Simulation summary

compound, space group, system, functional, remark, result
scheelite-type ZrGeO₄, -, +0.75% biaxial strain in the (001) plane, PET-MAD-S 1.6 (machine-learned potential), -, strain energy per atom 1.688 meV per atom; average in-plane stress (σxx + σyy)/2 (tensile > 0) 3.410 GPa
ThNF, "R3̄m, #166", -, SevenNet-0 (machine-learned potential), -, V/N 16 Å3/atom
3R-Lu₂CCl₂, -, -, HSE06+D3(BJ), -, V/N 20 Å3/atom
SrIrPdGa₂ intermetallic, "I4̄m2, #119", -, GGA-PBEsol, -, lattice parameter a 4.219 angstrom; length of lattice vector c 10.65 angstrom; density 9.209 g/cm3; mean NN distance 2.641 angstrom
Cs₂MoOBr₅, "I4mm, #107", +1.5% biaxial strain in the (001) plane, HSE, -, max. atomic spin moment ms 0.482 μ_B; strain energy per atom 0.545 meV per atom; average in-plane stress (σxx + σyy)/2 (tensile > 0) 0.151 GPa
ordered BeCl₁.₅I₀.₅, "Cm, #8", -, r2SCAN+D3(BJ), -, frequency of the lowest Γ-point optical mode (negative values denote imaginary frequencies) 53.05 cm⁻¹
strontium iridium bismuth oxide Sr₂IrBiO₆, "P1̄, #2", -, HSE, not the ground state, magnetic moment per atom 0.2 μB/atom
Au₃Mn₂ intermetallic, "I4/mmm, #139", -, SevenNet-0 (machine-learned potential), not the ground state, V/N 17 Å3/atom